Computed values

BiS (bismuth monosulfide) (space group P-3m1)
functional: MS2
remark: doubtful
density of states N(E) averaged over approximately E_F ± 0.4 eV: 0.141 states/eV per atom

AlGaV2O8 (space group Cm)
functional: DFT (r2SCAN)
mass density: 4.112 g/cm³
average distance from each atom to its closest neighbor: 1.771 Å
lattice constant a: 11.86 Å
lattice constant b: 3.621 Å
cell length c: 6.447 Å
conventional unit-cell parameter β: 107.6 degrees

Li5AgCu (space group Imm2)
functional: DFT (r2SCAN)
volume: 15.8 Å³/atom

MgScAl6 (space group P4/mmm), +0.5% equibiaxial strain in (001)
functional: WC
theoretical band gap: 0.00 eV

RuAgF6 (space group P-31c), at 5 GPa
functional: DFT (LDA)
magnetic moment per atom: 0.38 μB/atom

Nb12WO33 (space group C2), -1% biaxial strain in the (100) plane
functional: hybrid DFT (HSE06)
volume: 13.6 Å³/atom

AgAu3Hg4S4 (space group P-1), +1.5% equibiaxial strain in (100)
functional: hybrid DFT (HSE06)
theoretical band gap: 1.94 eV

CoNi3GeSi3 (space group R3)
functional: SevenNet-l3i5 (machine-learned potential)
remark: without LO-TO splitting
highest optical phonon frequency at Γ: 382 cm-1